## HfZrO4 (space group Pc), vacancy of O next to interstitial H, on the O site with 1 Hf + 2 Zr neighbours at a mean 2.11 Å, net spin 1 μB at charge -2 and 0 μB at charge -3
HISS results
remark: a lower electronic state was found; such values missed their lab check
lattice relaxation energy in charge state -2, starting from the relaxed structure of charge state -3: 1.10 eV
SHR in charge state -2, from the geometry of charge state -3: 40
effective harmonic phonon energy of the q = -2 potential energy curve in the -2/-3 configuration coordinate diagram: 22 meV
lattice relaxation energy in charge state -3, starting from the relaxed structure of charge state -2: 0.86 eV
SHR in charge state -3, from the geometry of charge state -2: 31
effective harmonic phonon energy of the q = -3 potential energy curve in the -2/-3 configuration coordinate diagram: 21 meV

## β-Si3N4 (space group P6_3/m, No. 176), C substitutional on Si paired with a Hf substitutional on Si, charge -1, spin 1/2, about Cs symmetry, nucleus: N with 1 C at 1.46 Å and 2 Si at 1.74 to 1.78 Å, 1.46 Å from the atom with the most spin, mean of 2 alike
PBEsol on HSE06 geometries results
a_iso(¹⁴N): 2.45 MHz
¹⁴N anisotropic hyperfine constant b (A∥ = a + 2b): 2.95 MHz
atomic spin population (Voronoi partitioning): 0.068 electrons

## rutile GeO2 (space group P42/mnm), vanadium (V, which isn't a vacancy) on Ge's site, charge 0, spin 1/2, about D2h symmetry
PBEsol on HSE06 geometries results
total spin-up minus spin-down population of the Ge atoms: 0.05 electrons
total spin-up minus spin-down population of the O atoms: 0.01 electrons
total spin-up minus spin-down population of the V atoms: 0.94 electrons

## zinc-blende ZnS (space group F-43m), interstitial Co
r2SCAN with HSE06 band edges results
remark: a lower state may be missing; such peaks were too low in GaN
emission peak energy for radiative electron capture in charge state +2: 2.06 eV